Calculated properties

La₄Si₂Sb (I-42d), point defect Cu_Si, 1 in 8
functional: MACE-MPA-0 (machine-learned potential)
substitutional energy: 1.55 eV

cotunnite HfO2 (Pnma), Fe substituting for Hf, 1 in 8
functional: r2SCAN+rVV10
substitutional energy: 8.48 eV

Ag₂SiS₃ (P2₁/c), point defect Sb_S (site 3 of 3), 1 in 12
functional: PBEsol
substitutional energy: 1.88 eV

MgCd₂ZnTe₄ (P1), point defect Ag_Mg, 1 in 4
functional: r2SCAN
substitutional energy: 2.52 eV

Y₂PtN₂ (I4/mmm), point defect C_N, 1 in 10
functional: r2SCAN
substitutional energy: 2.97 eV

Sr₂Pd₂In₃ (C2/m), point defect Sn_In (4-fold site), 1 in 12
functional: vdW-DF2
remark: doubtful: it includes the strain energy of another functional's geometry
substitutional energy: -0.08 eV

Rh₂Ni₂AsP (P4mm), point defect Pt_Rh (next to 1 P), 1 in 8
functional: SCAN
remark: doubtful: it includes the strain energy of another functional's geometry
substitutional energy: 0.84 eV

MoNi5 (Cmmm), Pd substituting for Ni (site 3 of 3), 1 in 30
functional: r2SCAN
substitutional energy: 0.14 eV

chalcopyrite CdSiSb₂, vanadium atom occupying a Si lattice site, 1 in 8
functional: SCAN+rVV10
remark: doubtful: it includes the strain energy of another functional's geometry
substitutional energy: 0.67 eV

Ca2BiSbO6 (R3), Sn substituting for Bi, 1 in 4
functional: vdW-DF
remark: doubtful: it includes the strain energy of another functional's geometry
substitutional energy: 0.20 eV

Sr₂Bi₂O₅ (Pnma), point defect Cd_Bi (site 2 of 2), 1 in 8
functional: HSE06
substitutional energy: 2.62 eV

MgLa₂Pt₃Sn₄ (C222), point defect Ga_Sn (site 3 of 3), 1 in 12
functional: PET-OMAD-S (machine-learned potential)
substitutional energy: -0.01 eV

Ti₃S₅Te (P3m1), point defect Sb_Te, 1 in 4
functional: r2SCAN+D3(BJ)
substitutional energy: 0.90 eV

TiRuFeGe (F-43m), point defect Si_Ge, 1 in 8
functional: PET-OMat-S (machine-learned potential)
substitutional energy: -0.78 eV

VNi₂Al (P4/mmm), point defect Pd_Ni, 1 in 16
functional: PBEsol
substitutional energy: -0.07 eV

Cr3Si-type Mo₃Al, point defect Sn_Mo, 1 in 24
functional: SG4
remark: doubtful: it includes the strain energy of another functional's geometry
substitutional energy: 2.02 eV

UCuAs2 (P4/nmm), Ag substituting for Cu, 1 in 8
functional: HSE06
remark: doubtful: it includes the strain energy of another functional's geometry
substitutional energy: 0.47 eV

BeZn₃O₄ (Pmn2₁), point defect Cd_Zn (site 2 of 2), 1 in 12
functional: r2SCAN+D4
substitutional energy: 1.27 eV

CdZn₃Se₂Te₂ (P3m1), point defect In_Cd, 1 in 4
functional: WC
remark: doubtful: it includes the strain energy of another functional's geometry
substitutional energy: 0.67 eV

Co₂AlSi₂ (P-3m1), point defect Zr_Al, 1 in 9
functional: SCAN+rVV10
remark: doubtful: it includes the strain energy of another functional's geometry
substitutional energy: 1.20 eV

K₂AuSb (Cmcm), point defect Mg_Au, 1 in 8
functional: PBEsol
remark: doubtful
substitutional energy: 0.59 eV

Y₅PtSe₄ (Fmmm), point defect Te_Se (site 1 of 2), 1 in 12
functional: BEEF-vdW
remark: doubtful: it includes the strain energy of another functional's geometry
substitutional energy: 1.23 eV

Cu (C2/m), point defect Fe_Cu (site 1 of 2), 1 in 27
functional: MACE-MPA-0 (machine-learned potential)
substitutional energy: 0.73 eV

Fe₂AlSi (P4/mmm), point defect Co_Fe, 1 in 16
functional: SOGGA
remark: doubtful: it includes the strain energy of another functional's geometry
substitutional energy: -0.40 eV

NiZnAl₄ (Fddd), point defect Si_Al, 1 in 16
functional: r2SCAN
substitutional energy: 0.21 eV

2H-NbS2 (P63/mmc), I substituting for S, 1 in 16
functional: optB88-vdW
remark: doubtful: it includes the strain energy of another functional's geometry
substitutional energy: 0.36 eV

InSn₃ (I4/mmm), point defect Cd_In, 1 in 9
functional: HSE06
substitutional energy: 0.13 eV

La₃Pt₄ (R-3), point defect Ca_La, 1 in 12
functional: PBEsol
substitutional energy: 0.61 eV

NbS (P-3m1), point defect Au_Nb, 1 in 18
functional: r2SCAN
remark: doubtful: it includes the strain energy of another functional's geometry
substitutional energy: 2.73 eV

TiVWMn (F-43m), point defect Cr_Mn, 1 in 8
functional: AM05
remark: doubtful: it includes the strain energy of another functional's geometry
substitutional energy: 0.47 eV

GaAl7As8 (Amm2), Cd substituting for Al (site 4 of 4), 1 in 21
functional: PET-MAD-S 1.6+D3(BJ) (machine-learned potential)
substitutional energy: 1.27 eV

rock-salt CdS (Fm-3m), Er substituting for Cd, 1 in 16
functional: r2SCAN
substitutional energy: -3.41 eV